DFT results

Task: estimate the HSE result for the B_Si–Sn_Si complex in alpha-quartz SiO₂ (charge 0, spin 1/2, about C1 symmetry, nucleus: B with 4 O at 1.40 to 1.50 Å, part of the defect, 1.5 Å from the atom with the most spin) (remark: in a test radical the isotropic part was over 25% off the all-electron value).
Answer: isotropic ¹¹B hyperfine coupling constant -19.2 MHz and dipolar hyperfine coupling T of ¹¹B (A∥ = a_iso + 2T) -2.58 MHz

Task: estimate the r2SCAN with a full core hole result for an O atom (neighbours Ga at 1.83 Å (which has 4 O), Zn at 1.98 Å (5 O), In at 2.04 Å (5 O)) in non-crystalline InGaZnO₄ (undefected host, quenched structure no. 3, broadening width 1 eV, energies corrected to reproduce the experimental peak in ZnO) (remark: not checked against measurements; a learned potential made the glass).
Answer: peak absorption cross section at the oxygen K edge (1st peak out of 4) 0.83 Mb, cross section at the 2nd of 4 maxima in the O K-edge NEXAFS 0.86 Mb, σ_peak (O K-edge XAS, peak 3 of 4) 0.83 Mb and oxygen K-edge X-ray absorption cross section at peak 4 of 4 0.33 Mb

Task: estimate the rev-vdW-DF2 result for the step in which adsorbed H₂O and adsorbed Cl react to give adsorbed HCl and adsorbed OH on Mo(110) (remark: this method missed its lab check; the saddle is mainly another motion than the bond's breaking).
Answer: ΔE‡ from the separately adsorbed reactants 1.33 eV

Task: estimate the r²SCAN result for a Zn atom (neighbours O at 1.88, 1.91 and 1.93 Å; nearest metal Zn at 2.87 Å; 2.27 Å from the defect) at an O vacancy (charge +1; the missing O was bonded to 4 Zn; nearest metals Zn at 1.9 Å, Zn at 2.1 Å, Zn at 2.3 Å, Zn at 3.1 Å and In at 3.5 Å) in amorphous mixed oxide of indium, gallium and zinc in the atomic proportions 1:1:4 (remark: a learned potential made the glass; this form is never the stable one in HSE06).
Answer: local s spin magnetization inside the PAW sphere 0.002 electrons, p spin population ρp inside the atom's PAW sphere 0.008 electrons and net spin of d character in the atom's projector augmented-wave sphere 0.014 electrons

Q: What does r2SCAN-D4//ωB97X-D3(BJ) give for the splitting of a free NCl₂ molecule into neutral NCl and Cl fragments (remark: not checked against measurements)?
A: The bond dissociation energy at 0 K is 1.99 eV.

Task: estimate the a collision-limit estimate on PBE0-D3(BJ) result for the gas-phase reaction GeH2(SMe2) → GeH2 + Me2S (remark: not checked against measurements).
Answer: upper limit of log10 k∞ (k∞ in s⁻¹) at 200 °C 5.1, upper limit of log10 k∞ (k∞ in s⁻¹) at 300 °C 7.1 and upper limit of log10 k∞ (k∞ in s⁻¹) at 400 °C 8.5

Task: estimate the PBEsol on HSE06 geometries result for Vac_Zr in ordered Hf₀.₅Zr₀.₅O₂ (Pc) (ferroelectric orthorhombic phase with alternating (001) planes of Hf and Zr, q = -1, S = 1/2, near-C1 symmetry) (remark: the state is in doubt).
Answer: total hafnium spin population 0.00 electrons, total oxygen spin population 0.99 electrons and total zirconium spin population 0.01 electrons

Q: What does GGA-PBEsol give for wurtzite GaN with Sc on 33.3% of the cation sites, with the dopants confined to every second basal plane (stress-free, Ga32Sc16N48 cell, uniform polarization reversal through the layered hexagonal structure) (remark: the same calculation in r2SCAN+rVV10 missed its lab check; real films switch at far lower fields)?
A: The intrinsic Ec from the steepest slope of the path (forward) is 22.2 MV/cm and the intrinsic Ec from the steepest slope of the path (backward) is 22.2 MV/cm.

Q: What does r²SCAN give for an O atom (bonded to 1 In and 3 Zn; 3.11 Å from the defect) at interstitial H (charge -1; as a hydroxyl; nearest metals Zn at 2.3 Å, In at 2.6 Å, In at 2.8 Å, Zn at 2.9 Å and In at 2.9 Å) in amorphous In-Ga-Zn oxide (In:Ga:Zn = 5:1:6) (remark: such values missed their lab check; a learned potential made the glass; it may ionize in a larger cell; metals trap two of the electrons, and in HSE06 such forms are almost never as stable as charge +1)?
A: The ¹⁷O quadrupole coupling C_Q (eQV_zz/h) is -3.25 MHz and the EFG asymmetry parameter η is 0.84.

Task: estimate the CCSD(T)//ωB97X-D3(BJ) result for the splitting of a free CH₂ClBr molecule into neutral CH₂Cl and Br fragments (remark: not checked against measurements).
Answer: bond dissociation energy at 0 K 2.69 eV

Q: What does ωB97M-V//ωB97X-D3(BJ) give for gaseous GeCl4 (name: germanium tetrachloride)?
A: The Cl 3p contribution to the hole orbital after ionisation without geometry relaxation is 100 % and the RMS radius of the orbital vacated by vertical ionization is 2.2 Å.

Task: estimate the HSE06 on r2SCAN geometries result for an H atom (of a hydroxyl; nearest O at 1.008 and 1.61 Å; its O has In at 2.08 Å (which has 5 O), In at 2.12 Å (5 O)) at interstitial H (charge -1; as a hydroxyl; nearest metals In at 2.6 Å, In at 2.6 Å, In at 2.8 Å, In at 2.9 Å and In at 3.0 Å) in amorphous mixed oxide of indium, gallium and zinc in the atomic proportions 10:1:1 (remark: such values missed their lab check, which had only other elements; a learned potential made the glass; it may ionize in a larger cell; metals trap two of the electrons, and in HSE06 such forms are almost never as stable as charge +1; includes a lasting rearrangement of the glass).
Answer: ²H quadrupole coupling C_Q (eQV_zz/h) 0.173 MHz and EFG asymmetry parameter η 0.09

Task: estimate the r2SCAN + Landauer transport result for the asymmetric 43.2° grain boundary (5 -8 4)/(-10 -2 1) (Σ35) in L12 Al3Lu (remark: this method missed its lab check on pure metals' clean boundaries; a form of nearly equal energy has another resistance).
Answer: specific resistance (resistance × area) 1.87 fΩ m², average electron reflection coefficient, incident from the (5 -8 4) grain 50.5 %, average electron reflection coefficient, incident from the (-10 -2 1) grain 52.4 % and Landauer G/A 0.2756 ×10¹⁵ S/m²

Q: What does GGA-PBEsol give for samarium-doped HfO₂ in the polar Pca2_1 phase, Sm on 6.25% of cation sites with compensating V_O on 1.56% of O sites (unstressed, one Hf₃₀Sm₂O₆₃ special quasi-random structure, single-domain, long axis labelled 1, positive 3 along the polarization relative to the fluorite parent phase) (remark: not checked against measurements)?
A: The elastic constant C11 is 364 GPa, the elastic constant C22 is 373 GPa, the elastic constant C33 is 368 GPa, the elastic constant C23 is 125 GPa, the elastic constant C13 is 115 GPa and the elastic constant C12 is 145 GPa.

Task: estimate the rev-vdW-DF2 result for the reaction Ti(CH3CH(CH3)O)3N* → Ti(CH3CH(CH3)O)3* + N* on N/Ti-terminated TiN(100) (remark: this method missed its lab check; the saddle has no imaginary mode on a rigid slab).
Answer: reaction barrier measured from the adsorbed reactant 2.35 eV

Task: estimate the ωB97M-V//r2SCAN+rVV10 result for the etch reaction ZnO(s) + 2 HCl(g) + 2 pyridine(g) → ZnCl2(py)2(g) + H2O(g) (py = pyridine) of bulk ZnO (P63mc) (remark: only r2SCAN+rVV10 has a lab check's verdict).
Answer: overall reaction energy, normalised to the number of atoms removed -2.08 eV

Task: estimate the HSE06 on r2SCAN+rVV10 geometries result for orthorhombic Pca2₁ ZrO₂ ((111) film, ε_biax = +2%, homogeneous ferroelectric switching, oxygen-crossing path, Pbcm intermediate structure) (remark: not checked against measurements).
Answer: energy barrier to polarisation reversal, ΔEb 182.6 meV per formula unit

Q: What does r2SCAN + Boltzmann transport with a constant mean free path give for SrPdGa₃ (Cmcm) (r2SCAN-optimized geometry with lattice parameters c < a < b) (remark: this method missed its lab check)?
A: The apparent carrier density 1/(e·abs(⟨RH⟩)) at 295 K is 3.55 ×10²² cm⁻³ and the Hall mobility per nm of mean free path at 295 K is 0.825 cm2/V·s.

Q: What does rev-vdW-DF2 give for bond cleavage in COH* yielding CO* and H* on the Mo/N-terminated (001) facet of β-phase Mo₂N (remark: this method missed its lab check)?
A: The reaction barrier measured from the adsorbed reactant is 0.94 eV.

Q: What does detailed balance with unit sticking on rev-vdW-DF2 give for CH3CH2CH2CH3 adsorbed on Ir(211) (remark: this method missed its lab check on binding energies)?
A: The log10 k_des (s⁻¹) at 200 °C is 8.3, the log10 k_des (s⁻¹) at 300 °C is 9.6 and the log10 k_des (s⁻¹) at 400 °C is 10.4.

Task: estimate the B2GP-PLYP-D3(BJ)//ωB97X-D3(BJ) result for the gas-phase DEA channel Ru(OAc)₂ + e⁻ → Ru(OAc) + OAc⁻ (remark: not checked against measurements).
Answer: thermodynamic energy threshold E_thr at 0 K 1.33 eV

Task: estimate the B3LYP-D4/C-PCM result for the third saddle point on the path by which H₃PO₄ cleaves the Si–N bond of the silicon nitride model compound Si(NH₂)₃-N(SiH₃)₂ in water (3 further explicit waters, etchant at 1 mol/L, associative path; at this point: 2 H transfers).
Answer: Si-N bond distance (bond to the leaving group) 1.734 Å and magnitude of the unstable-mode frequency 980 cm-1

Q: What does transition-state theory on r2SCAN+rVV10 give for the reaction O-H* + Si(nPr)(OMe)3 → O-Si(nPr)(OMe)2* + MeOH (Si(nPr)(OMe)3 = trimethoxy(propyl)silane) on amorphous WO3 with 4.1 OH per nm² (a model of tungsten's native oxide) (1.46 nm² cell, gas at 10 Pa) (remark: not checked against measurements; an upper limit; one patch of a glass that a learned potential made)?
A: The Arrhenius desorption energy E_des of the gaseous product, T = 250 °C is 0.86 eV, the log₁₀ of the Arrhenius prefactor for desorption of the gaseous reaction product, in s⁻¹, at 250 °C is 17.6 and the log10 of the first-order rate constant for desorption of the gaseous product in s⁻¹ at 250 °C is 9.3.

Q: What does HSE06 (partly with r2SCAN force constants) + T-matrix and Boltzmann transport give for C_Al in corundum (Al₂O₃) (q = 0, 1 unpaired e⁻, off-site C, n_def = 1 × 10²⁰ cm⁻³, isotropic average) (remark: the same calculation in r2SCAN missed its lab check; leaves out scattering by the defect's spin or reorientation)?
A: The phonon thermal conductivity at 300 K with the defect's mass mismatch but unchanged force constants is 36.5 W m⁻¹ K⁻¹ and the κL (300 K, defect IFC perturbation only) is 31.0 W m⁻¹ K⁻¹.

Task: estimate the r2SCAN + Landauer transport result for Mn solute at the fcc Rh Σ3 (111)[1-10] STGB (coherent twin) (substitutional (Rh replaced), solute loading 3.2 atoms per nm²) (remark: this method missed its lab check on pure metals' clean boundaries; what a magnetic solute adds depends strongly on the functional; may not be converged).
Answer: solute-induced increase in specific grain boundary resistance 0.156 fΩ m², specific resistance (resistance × area) 0.229 fΩ m², mean electron reflectance 33.7 % and Landauer G/A 1.468 ×10¹⁵ S/m²

Task: estimate the r2SCAN-D4//ωB97X-D3(BJ) result for F⁻ production by DEA to gas-phase WFCl with WCl as the neutral fragment (remark: not checked against measurements; includes a large, rough spin-orbit shift; a ground state's spin is unsure).
Answer: thermodynamic energy threshold E_thr at 0 K 2.37 eV

Q: What does rev-vdW-DF2 give for SiF(ads) on TiSi₂(021) (C49 structure, Si termination, a < c < b)?
A: The minimum Si-Si bond length between adsorbate and surface is 2.48 Å, the d_min(Si–Ti), adsorbate Si to surface Ti is 2.69 Å and the length of the F–Si bond in the adsorbed state is 1.62 Å.

Q: What does r²SCAN give for a Ga atom (neighbours O at 1.84, 1.85, 1.85 and 1.90 Å; nearest metal Ga at 3.03 Å; 4.43 Å from the defect) at an O vacancy (charge +1; the missing O was bonded to 3 Ga; nearest metals Ga at 1.5 Å, Ga at 2.0 Å, Ga at 2.9 Å, Zn at 3.4 Å and Ga at 3.5 Å) in amorphous gallium-zinc oxide (2:1 Ga:Zn) (remark: not checked against measurements; a learned potential made the glass; this method's Ga and In couplings were 30 to 70% too small in two measured radicals; the isotropic part lacks core polarization; this form is never the stable one in HSE06)?
A: The ⁶⁹Ga isotropic hyperfine coupling constant is 46.8 MHz, the smallest-magnitude principal value of the ⁶⁹Ga hyperfine tensor is 43.2 MHz, the ⁶⁹Ga hyperfine principal value (intermediate in magnitude) is 43.8 MHz and the largest-magnitude principal value of the ⁶⁹Ga hyperfine tensor is 53.2 MHz.

Task: estimate the r²SCAN result for Mn interstitial migration in Ta₂N (P-31m).
Answer: net Bader charge of the Mn atom in the transition state -0.76 e, Mn magnetic moment at the saddle point 0.0 μB, relaxation volume ΔV_rel at the transition state 13.0 Å3 and minimum Mn-Ta distance at the transition state 2.07 Å

Task: estimate the rev-vdW-DF2//r2SCAN+rVV10 result for the etch step (*Si)2(*SiH)Si(OH) + H2O(g) + H2O(g) → (*Si)2Si(OH)2 + *SiH2 + H2O(g) (H2O breaking the Si-Si dimer bond, with a second H2O as the proton's relay) on Si(100)-(2×1):H,OH in which every dimer carries one OH and one H and every OH sits on the same side of the row (1.18 nm² surface cell) (remark: not checked against measurements).
Answer: ΔEco-ads of the two molecules prior to reaction (negative means binding) -1.31 eV, ΔEr from isolated reactants to desorbed products -0.91 eV, energy change from the separated reactants to the products as adsorbed, desorption not included -1.20 eV and desorption energy of the gaseous reaction product 0.29 eV

Task: estimate the r2SCAN+rVV10 result for the reaction Si-F + HBr → Si-Br + HF of one molecule with one Si-F bond in fluorosilicate glass (SiOF) with 7% F (modelled as Si36F8O68) (at one 1.58 Å bond picked as typical, with the attacked Si bonded to F at 1.58, O at 1.60, O at 1.62 and O at 1.62 Å, and the leaving F to 1 Si, in the product) (remark: the glass is a bond-switching model).
Answer: internuclear distance r between the attacked silicon and the bromine of the attacking molecule 2.18 Å

Q: What does r2SCAN on r2SCAN+rVV10 geometries give for a surface In atom (bonded to 5 O, and to S of the adsorbate; 1.4 Å below the adsorbate-free surface's top heavy atom; one of 2 alike) beside the adsorbed product of the step OH* + EtSH → SEt* + H2O on hydroxylated (111) surface of bixbyite-type In₂O₃ with a bridging OH coverage of 3.4 nm⁻² (adsorbed at a surface density of 0.56 × 10¹⁴ per cm²) (remark: the product may have lower forms)?
A: The ground-state partial charge on In from Bader analysis is 1.85 e, the final-state partial charge on In from Bader analysis, including the charge of the core hole is 2.23 e and the range (max − min) of In 3d5/2 shifts over like atoms in the initial-state approximation is 0.15 eV.